Simulation summary

YScRhPt [P4mm], (110) surface, 9.4-Å-thick slab by HSE12s -> E_vac − EF 3.6 eV
MoCuAl4 [P4/mmm], (101) surface, 16.9-Å-thick slab by r²SCAN+SOC -> E_vac − EF 4.4 eV
Zr2Ni2Sn [P42/mnm], (100) surface, 7.0-Å-thick slab by vdW-DF -> E_vac − EF 3.3 eV
BaPtGa3 [I4mm], (100) surface, 8.9 Å film by optB88-vdW -> E_vac − EF 3.7 eV
Y2Ni6B [Fm-3m], (111) surface, 4.5-Å-thick slab by r²SCAN+rVV10 -> E_vac − EF 3.3 eV
BaMg2 [P63/mmc], (10-10) surface, 17.0-Å-thick slab by r²SCAN -> E_vac − EF 2.3 eV
Sc5In2Al [I4/mmm], (100) surface, 6.7 Å film by LDA -> E_vac − EF 3.1 eV
Y2PdGa2 [C2/m], (010) surface, 8.6-Å-thick slab by r²SCAN -> E_vac − EF 3.6 eV
Y3Ru2Au [P4/mmm], (110) surface, 12.0-Å-thick slab by MS0 -> E_vac − EF 3.6 eV
Ru2PtCuAl2 [Cmmm], (100) surface, 8.3 Å film by PBEsol -> E_vac − EF 4.9 eV
WNi8 [I4/mmm], (001) surface, 7.1-Å-thick slab by WC -> E_vac − EF 4.6 eV
RhCoP [P4/nmm], (100) surface, 8.8-Å-thick slab by PBEsol -> E_vac − EF 5.0 eV
Ni2CuAl4 [Amm2], (010) surface, 4.1 Å film by HSE06 -> E_vac − EF 4.3 eV
MgInBi [Pnma], (010) surface, 10.0 Å film by PBEsol -> E_vac − EF 3.9 eV
Sc2Pt2In [P4/mbm], (101) surface, 12.1 Å film by LDA -> E_vac − EF 3.4 eV
CaSc4Zn5 [P4/mmm], (101) surface, 9.9-Å-thick slab by WC -> E_vac − EF 2.6 eV
Rh4NiIn5 [P4/mmm], (110) surface, 8.8-Å-thick slab by HSE06 -> E_vac − EF 4.5 eV
MgRh3In2 [P-3m1], (10-10) surface, 15.5-Å-thick slab by MS-PBEl -> E_vac − EF 4.2 eV
L12 NbRh3, (111) surface, 6.7-Å-thick slab by LDA -> E_vac − EF 5.3 eV
MoRu3Ni2 [Amm2], (010) surface, 8.0-Å-thick slab by PBEsol -> E_vac − EF 4.4 eV
AgAl [P4/nmm], (100) surface, 8.6-Å-thick slab by TASK -> E_vac − EF 3.7 eV
TaNb4Mn5 [P4/mmm], (101) surface, 5.9 Å film by HSE06 -> E_vac − EF 3.9 eV
Ni7Zn3 [C2/m], (010) surface, 7.2 Å film by HISS (remark: doubtful) -> E_vac − EF 4.1 eV
YRh2Ga2 [P4/nmm], (100) surface, 8.4-Å-thick slab by PBEsol -> E_vac − EF 4.1 eV